{"formula": "Ta2Ru5IrB", "sg": "P4/nmm", "xc": "DFT-r2SCAN", "shear modulus μ [GPa]": 162, "tensile modulus [GPa]": 413}
{"formula": "Ba2CdO2S", "sg": "P63mc", "xc": "DFT-HSE06", "calculated min. direct gap [eV]": 3.41}
{"formula": "CoN₂O₂F₄", "sg": "P1̄", "xc": "r2SCAN+U+rVV10", "site magnetic moment (max.) [μ_B]": 2.92, "volume magnetization μ_0M [T]": 0.32, "absolute value of the spin polarization at E_F [%]": 100, "ferromagnetic stabilization energy relative to the lowest competing magnetic order [meV per magnetic atom]": 32}
{"formula": "TaNi8", "sg": "I4/mmm", "xc": "DFT-r2SCAN", "shear modulus μ [GPa]": 95, "tensile modulus [GPa]": 251}